Simulation summary

[r2SCAN+rVV10] ZrMo3S7Te [P3m1], neutral Mo vacancy (site 3 of 3), 36-atom cell, from the pure elements (remark: doubtful: it includes the strain energy of another functional's geometry): ΔEf = 6.25 eV
[DFT (r2SCAN)] intermetallic Zr8Au [I4/mmm, no. 139], (001) surface, 8.4 Å slab: density of states within about 0.2 eV of the Fermi energy = 0.918 states/eV per atom
[DFT (r2SCAN)] NaMoO2 [P-1]: lattice constant a = 5.773 Å, unit-cell edge length b = 5.837 Å, c = 6.619 Å
[r2SCAN+SOC] CaSb (calcium antimonide) [P6_3/mmc, no. 194], (10-10) surface, 12.3 Å slab (remark: doubtful: the k-mesh, or the interpolation on it, may be too coarse): surface formation energy = 0.48 J m⁻²
[DFT (r2SCAN)] Mg2S4TeZn3 [Cm, no. 8], neutral Cu in an interstitial position, 30 atoms per supercell: max. displacement of host atoms = 0.210 Å
[HSE12s] intermetallic V3W3Cr2, thin film exposing the (010) face, thickness ≈ 8 Å, indexed as {110} in the underlying tetragonal cell, Nb substituted for the outermost V: vacuum work function = 4.85 eV
[r2SCAN+SOC] intermetallic Ti10Sn7 [P-31m, no. 162], Hf-for-Ti substitution (14-fold site), 1/20 substitution: density of states within about 0.4 eV of the Fermi energy = 0.809 states/eV per atom
[DFT (r2SCAN)] intermetallic BaMg5Pt2 [Immm, no. 71], (010) surface, 8.2 Å slab: calculated energy gap = 0.00 eV